DFT results

KCuAm2S4 in Cmcm by r2SCAN → unsigned quadrupole coupling constant (QCC) of Cu 8.79 MHz, highest zero-field quadrupole resonance frequency of the Cu nuclei 5.00 MHz
AgS2 in C2/m by r2SCAN + spin-orbit coupling → valence-band spin splitting 0.00 meV, k-linear spin-splitting coefficient of the valence band 0.00 eV Å, conduction band spin-splitting energy 0.00 meV, spin-splitting parameter α of the conduction band 0.00 eV Å
AgCuIn2Te2Se2 in C2 by r2SCAN+rVV10 → bulk modulus B0 53 GPa
Ru2GaSn in P4/mmm by r2SCAN → mean Ru Bader volume 16.9 Å3, mean Ga Bader volume 11.8 Å3, mean Sn Bader volume 14.3 Å3
Cs2BaAs2O6 in C2/m by r2SCAN → ΔHf -2.00 eV/atom
ScNi2Ge in P63/mmc by r2SCAN → main component Vzz of the EFG tensor at Sc -1.81 ×10²¹ V/m², EFG asymmetry parameter η at the Sc site 0.00, unsigned quadrupole coupling constant (QCC) of Sc 9.64 MHz, highest zero-field quadrupole resonance frequency of the Sc nuclei 2.07 MHz, main component Vzz of the EFG tensor at Ni -3.17 ×10²¹ V/m², EFG asymmetry parameter η at the Ni site 0.00
YSc2Ni in Immm by r2SCAN → unscreened Drude plasma frequency ħω_p 3.94 eV, unscreened plasma energy (minimum over polarisation directions) 3.48 eV, energy of the lowest plasmon mode 12.59 eV, −ε′/ε″ (633 nm) 0.06, solar absorptance of an opaque sample 44 %, T_vis of a 10 nm film 33 %
VMo2Rh9 in P4/mmm by r2SCAN → occupation n_3d per V atom 3.7, band center ε_3d − EF of occupied V states -2.55 eV, occupation n_4d per Mo atom 5.0, band center ε_4d − EF of occupied Mo states -3.54 eV, occupation n_4d per Rh atom 8.2, band center ε_4d − EF of occupied Rh states -3.37 eV